First-principles data

Cd4MnS4Se (No. 82)
functional: PBEsol+DMFT
maximum long-time d-shell magnetic moment in the paramagnetic phase: 4.803 Bohr magnetons
max. d-shell μ_inst: 4.824 Bohr magnetons

MnAsSe (No. 14), (001) face, 10.7 Å thick
functional: PBEsol+DMFT
maximum long-time d-shell magnetic moment in the paramagnetic phase: 2.833 Bohr magnetons
max. d-shell μ_inst: 3.144 Bohr magnetons

Hf3TiIr12 (No. 123), neutral iridium monovacancy (site 1 of 5), 32-atom host supercell
functional: PBEsol+DMFT
maximum long-time d-shell magnetic moment in the paramagnetic phase: 0.041 Bohr magnetons
max. d-shell μ_inst: 1.562 Bohr magnetons

fcc Fe (No. 225)
functional: PBEsol+DMFT
maximum long-time d-shell magnetic moment in the paramagnetic phase: 1.619 Bohr magnetons
max. d-shell μ_inst: 2.340 Bohr magnetons

Zr3PdNi3P4 (Pm)
functional: PBEsol+DMFT
maximum long-time d-shell magnetic moment in the paramagnetic phase: 0.021 Bohr magnetons
max. d-shell μ_inst: 1.000 Bohr magnetons
m*/m_band: 1.101

ZrWCoSi2 (I-4m2), Mo substituting for W, 1 in 5
functional: PBEsol+DMFT
maximum long-time d-shell magnetic moment in the paramagnetic phase: 0.563 Bohr magnetons
max. d-shell μ_inst: 1.717 Bohr magnetons

Ag2CuVTe4 (No. 111)
functional: PBEsol+DMFT
maximum long-time d-shell magnetic moment in the paramagnetic phase: 0.106 Bohr magnetons
max. d-shell μ_inst: 1.864 Bohr magnetons

Ca3RhFeO6 (No. 167)
functional: PBEsol+DMFT
maximum long-time d-shell magnetic moment in the paramagnetic phase: 4.737 Bohr magnetons
max. d-shell μ_inst: 4.762 Bohr magnetons

MnS2, neutral Mn vacancy in a sheet, 36-atom cell
functional: PBEsol+DMFT
maximum long-time d-shell magnetic moment in the paramagnetic phase: 3.193 Bohr magnetons
max. d-shell μ_inst: 3.425 Bohr magnetons

Ti3Cu4In (No. 123)
functional: PBEsol+DMFT
maximum long-time d-shell magnetic moment in the paramagnetic phase: 0.716 Bohr magnetons
max. d-shell μ_inst: 1.757 Bohr magnetons

ilmenite-type ZnTiO3 (No. 148), substitutional nickel on the zinc site, dopant: Ni, 12.5%
functional: PBEsol+DMFT
maximum long-time d-shell magnetic moment in the paramagnetic phase: 1.858 Bohr magnetons
max. d-shell μ_inst: 1.901 Bohr magnetons

VCl2I (Amm2)
functional: PBEsol+DMFT
maximum long-time d-shell magnetic moment in the paramagnetic phase: 1.995 Bohr magnetons
max. d-shell μ_inst: 2.319 Bohr magnetons

NaCl-type SnSe, substitutional niobium on the tin site, dopant: Nb, 12.5%
functional: PBEsol+DMFT
maximum long-time d-shell magnetic moment in the paramagnetic phase: 2.764 Bohr magnetons
max. d-shell μ_inst: 2.969 Bohr magnetons

Co3Ni (No. 166), (11-20) face, 3.7 Å thick
functional: PBEsol+DMFT
maximum long-time d-shell magnetic moment in the paramagnetic phase: 1.425 Bohr magnetons
max. d-shell μ_inst: 1.819 Bohr magnetons
m*/m_band: 3.594

In2CrTeO8 (No. 65)
functional: PBEsol+DMFT
maximum long-time d-shell magnetic moment in the paramagnetic phase: 2.039 Bohr magnetons
max. d-shell μ_inst: 2.370 Bohr magnetons

chalcopyrite ZnSiAs2, substitutional nickel on the silicon site, 1 out of 10
functional: PBEsol+DMFT
maximum long-time d-shell magnetic moment in the paramagnetic phase: 0.077 Bohr magnetons
max. d-shell μ_inst: 0.842 Bohr magnetons

La4CoTe2 (No. 139)
functional: PBEsol+DMFT
maximum long-time d-shell magnetic moment in the paramagnetic phase: 0.052 Bohr magnetons
max. d-shell μ_inst: 1.368 Bohr magnetons
m*/m_band: 1.031

MnFeIrAl (R3m), Zn substituting for Ir, 1 in 8
functional: PBEsol+DMFT
maximum long-time d-shell magnetic moment in the paramagnetic phase: 3.069 Bohr magnetons
max. d-shell μ_inst: 3.332 Bohr magnetons

ZrNb2C3 (No. 71)
functional: PBEsol+DMFT
maximum long-time d-shell magnetic moment in the paramagnetic phase: 0.062 Bohr magnetons
max. d-shell μ_inst: 1.650 Bohr magnetons
m*/m_band: 1.043

HfVS4 (No. 164), substitutional gallium on the vanadium site, 1 out of 6
functional: PBEsol+DMFT
remark: doubtful: the cells may differ in a second way, such as a distortion that only some of them made, so their differences needn't come from the stated change
maximum long-time d-shell magnetic moment in the paramagnetic phase: 1.175 Bohr magnetons
max. d-shell μ_inst: 2.008 Bohr magnetons

RuAl2 (No. 70), (010) face, 8.0 Å thick
functional: PBEsol+DMFT
maximum long-time d-shell magnetic moment in the paramagnetic phase: 0.087 Bohr magnetons
max. d-shell μ_inst: 1.427 Bohr magnetons
m*/m_band: 1.089

Ir2Ni5Pt7Ag2 (No. 121)
functional: PBEsol+DMFT
maximum long-time d-shell magnetic moment in the paramagnetic phase: 0.270 Bohr magnetons
max. d-shell μ_inst: 1.055 Bohr magnetons
m*/m_band: 1.367

Fe7B3 (No. 186)
functional: PBEsol+DMFT
maximum long-time d-shell magnetic moment in the paramagnetic phase: 1.089 Bohr magnetons
max. d-shell μ_inst: 2.051 Bohr magnetons

Ti5Ru4Al (P4/mmm), (110) surface, 4.3 Å film
functional: PBEsol+DMFT
maximum long-time d-shell magnetic moment in the paramagnetic phase: 0.175 Bohr magnetons
max. d-shell μ_inst: 1.608 Bohr magnetons
m*/m_band: 1.156

CaNiN (P42/mmc), Pd substituting for Ni, 25% Pd
functional: PBEsol+DMFT
maximum long-time d-shell magnetic moment in the paramagnetic phase: 0.377 Bohr magnetons
max. d-shell μ_inst: 1.087 Bohr magnetons

Ba2FeBiO6 (Fm-3m), (110) surface, 11.7 Å film
functional: PBEsol+DMFT
remark: not the ground state
maximum long-time d-shell magnetic moment in the paramagnetic phase: 3.342 Bohr magnetons
max. d-shell μ_inst: 3.553 Bohr magnetons

NiO (R-3m), Sc substituting for Ni, 1 in 14
functional: PBEsol+DMFT
maximum long-time d-shell magnetic moment in the paramagnetic phase: 1.884 Bohr magnetons
max. d-shell μ_inst: 1.914 Bohr magnetons

WMo3P6SbAs (No. 8)
functional: PBEsol+DMFT
maximum long-time d-shell magnetic moment in the paramagnetic phase: 0.087 Bohr magnetons
max. d-shell μ_inst: 1.711 Bohr magnetons
m*/m_band: 1.062

Ta3VN4 (No. 187)
functional: PBEsol+DMFT
maximum long-time d-shell magnetic moment in the paramagnetic phase: 0.000 Bohr magnetons
max. d-shell μ_inst: 1.684 Bohr magnetons
m*/m_band: 1.113

Nb2MoVS8 (No. 187), substitutional selenium on the sulfur site (site 2 of 4), 1 out of 24
functional: PBEsol+DMFT
maximum long-time d-shell magnetic moment in the paramagnetic phase: 0.565 Bohr magnetons
max. d-shell μ_inst: 1.841 Bohr magnetons

TiCrAs (No. 189), (10-10) face, 5.7 Å thick
functional: PBEsol+DMFT
maximum long-time d-shell magnetic moment in the paramagnetic phase: 2.932 Bohr magnetons
max. d-shell μ_inst: 3.349 Bohr magnetons

Pd2BiTe3 (P-3m1), Mo substituting for Bi, 1 in 6
functional: PBEsol+DMFT
maximum long-time d-shell magnetic moment in the paramagnetic phase: 1.484 Bohr magnetons
max. d-shell μ_inst: 2.282 Bohr magnetons